DFT results

Compound; Space group; System; Theory; Remark; Result
ordered SnS1.2Te0.8; P3m1; (0001) in-plane biaxial strain of -0.8%; rev-vdW-DF2; doubtful; energy difference ΔE with respect to the unstrained lattice 1.109 meV per atom
Ge2N2O; Cmc21; under uniaxial strain of +2% in the [010] direction; LDA; -; "energy difference ΔE with respect to the unstrained lattice 2.599 meV per atom; axial stress under uniaxial loading (tensile positive) 3.117 GPa"
La2YScO6; P21/c; (001) in-plane biaxial strain of +0.8%; r2SCAN; -; "energy difference ΔE with respect to the unstrained lattice 1.438 meV per atom; average in-plane stress (tensile positive) 2.200 GPa"
C5H4N2O3S2; P-1; (001) in-plane biaxial strain of -3.6%; rVV10; -; "energy difference ΔE with respect to the unstrained lattice 4.116 meV per atom; average in-plane stress (tensile positive) -1.737 GPa"
Cd3CaO4; Cmmm; (001) in-plane biaxial strain of +1%, no out-of-plane cell relaxation; r2SCAN; -; "energy difference ΔE with respect to the unstrained lattice 2.363 meV per atom; average in-plane stress (tensile positive) 3.023 GPa"
CsCuF6; R-3; (10-10) in-plane biaxial strain of +1.5%, no out-of-plane cell relaxation; PBEsol; -; "energy difference ΔE with respect to the unstrained lattice -0.309 meV per atom; average in-plane stress (tensile positive) 0.460 GPa"
Al2NP; R3m; (10-10) in-plane biaxial strain of +1.6%; PBEsol+D3; -; "energy difference ΔE with respect to the unstrained lattice 5.623 meV per atom; average in-plane stress (tensile positive) 3.764 GPa"
Ni2AgCu5; C2/m; (010) in-plane biaxial strain of +2%, no out-of-plane cell relaxation; r2SCAN; doubtful; "energy difference ΔE with respect to the unstrained lattice 10.30 meV per atom; average in-plane stress (tensile positive) 6.565 GPa"
NaBrF2; R-3m; -3.6% biaxial strain in the (0001) plane, other dimensions held; PET-OMat-S (machine-learned potential); -; "energy difference ΔE with respect to the unstrained lattice 8.491 meV per atom; average in-plane stress (tensile positive) -2.191 GPa"
C12H16Cl2AuN4O2; P-1; (001) in-plane biaxial strain of +1.6%; r2SCAN+D3(BJ); -; "energy difference ΔE with respect to the unstrained lattice 0.304 meV per atom; average in-plane stress (tensile positive) 0.284 GPa"
2H graphite (carbon); -; applied [11-20]–[0001] shear of +4.5%; optB88-vdW; -; "energy difference ΔE with respect to the unstrained lattice 0.254 meV per atom; shear stress τ 0.206 GPa"
CoCu11; C2/m; +4.5% biaxial strain in the (010) plane; MEAM (force field); -; "energy difference ΔE with respect to the unstrained lattice 35.02 meV per atom; average in-plane stress (tensile positive) 10.01 GPa"
Cd4SeTeS2; Amm2; +0.8% biaxial strain in the (100) plane; r2SCAN; -; "energy difference ΔE with respect to the unstrained lattice 0.717 meV per atom; average in-plane stress (tensile positive) 0.642 GPa"
Sc2VAsO8; I-4; under uniaxial strain of +2% in the [001] direction; PBEsol; -; "energy difference ΔE with respect to the unstrained lattice 2.066 meV per atom; axial stress under uniaxial loading (tensile positive) 3.451 GPa"
CoAuCuBi3; P-3m1; (11-20) in-plane biaxial strain of -0.8%; MACE-MPA-0 (machine-learned potential); -; "energy difference ΔE with respect to the unstrained lattice 0.876 meV per atom; average in-plane stress (tensile positive) -0.790 GPa"
beta-beryllia; -; (100) in-plane biaxial strain of +3%, no out-of-plane cell relaxation; Tersoff (force field); -; "energy difference ΔE with respect to the unstrained lattice 21.77 meV per atom; average in-plane stress (tensile positive) 13.54 GPa"
Y2Fe2In; Cmmm; -0.8% biaxial strain in the (010) plane; SevenNet-l3i5 (machine-learned potential); -; "energy difference ΔE with respect to the unstrained lattice 0.826 meV per atom; average in-plane stress (tensile positive) -0.780 GPa"
InAl5P2As4; P3m1; (0001) in-plane biaxial strain of -1.5%; GFN1-xTB (tight binding); -; "energy difference ΔE with respect to the unstrained lattice 3.735 meV per atom; average in-plane stress (tensile positive) -1.868 GPa"
tetragonal calcium tungsten oxide; -; under uniaxial strain of -3% in the [001] direction; MACE-MPA-0 (machine-learned potential); -; "energy difference ΔE with respect to the unstrained lattice 3.420 meV per atom; axial stress under uniaxial loading (tensile positive) -2.763 GPa"
copper(II) molybdate-III; P-1; (001) in-plane biaxial strain of +1%; MACE-MPA-0 (machine-learned potential); -; "energy difference ΔE with respect to the unstrained lattice 1.013 meV per atom; average in-plane stress (tensile positive) 1.356 GPa"
CdHgSSe; P3m1; (0001) in-plane biaxial strain of -2.4%; TPSS; -; "energy difference ΔE with respect to the unstrained lattice 8.072 meV per atom; average in-plane stress (tensile positive) -1.886 GPa"
BaSrPbF6; Imm2; +2% uniaxial strain along [100], other dimensions held; PBEsol; -; "energy difference ΔE with respect to the unstrained lattice 1.583 meV per atom; axial stress under uniaxial loading (tensile positive) 1.969 GPa"
ordered CdTe0.75Se0.25; P-43m; (001) in-plane biaxial strain of -0.8%; PET-MAD-S 1.6 (machine-learned potential); -; "energy difference ΔE with respect to the unstrained lattice 0.518 meV per atom; average in-plane stress (tensile positive) -0.303 GPa"
CsRb2RhO4; I-4m2; uniaxially strained by -3% along [001], zero transverse strain; CHGNet 0.3.0 (machine-learned potential); -; "energy difference ΔE with respect to the unstrained lattice 1.893 meV per atom; axial stress under uniaxial loading (tensile positive) -0.812 GPa"
ilmenite-type CuVO3; R-3; uniaxially strained by +4.5% along [0001], zero transverse strain; MACE-MPA-0 (machine-learned potential); -; "energy difference ΔE with respect to the unstrained lattice 12.16 meV per atom; axial stress under uniaxial loading (tensile positive) 7.124 GPa"
GaAl2P3; P3m1; under uniaxial strain of -1.6% in the [0001] direction; r2SCAN; -; "energy difference ΔE with respect to the unstrained lattice 2.863 meV per atom; axial stress under uniaxial loading (tensile positive) -2.700 GPa"
Ag2CuAl4; R3m; (0001) in-plane biaxial strain of -3%, no out-of-plane cell relaxation; MACE-MPA-0 (machine-learned potential); -; "energy difference ΔE with respect to the unstrained lattice 19.28 meV per atom; average in-plane stress (tensile positive) -7.301 GPa"
silicon (Si); Ia-3; under uniaxial strain of +3.6% in the [001] direction; LDA; -; "energy difference ΔE with respect to the unstrained lattice 12.04 meV per atom; axial stress under uniaxial loading (tensile positive) 5.962 GPa"
CaAuBi; P63mc; (0001) in-plane biaxial strain of +3%, no out-of-plane cell relaxation; PET-MAD-S 1.6 (machine-learned potential); -; "energy difference ΔE with respect to the unstrained lattice 20.21 meV per atom; average in-plane stress (tensile positive) 3.807 GPa"
chalcopyrite copper aluminum telluride; -; under uniaxial strain of -0.8% in the [100] direction; r2SCAN; -; "energy difference ΔE with respect to the unstrained lattice 0.277 meV per atom; axial stress under uniaxial loading (tensile positive) -0.233 GPa"
ordered ZnGa0.5Al0.5; C2/m; (001) in-plane biaxial strain of +2.4%; HSE06; doubtful; energy difference ΔE with respect to the unstrained lattice 8.140 meV per atom
In2GaS; Cmcm; -2% biaxial strain in the (010) plane; PET-OMAD-S (machine-learned potential); -; "energy difference ΔE with respect to the unstrained lattice 4.631 meV per atom; average in-plane stress (tensile positive) -1.758 GPa"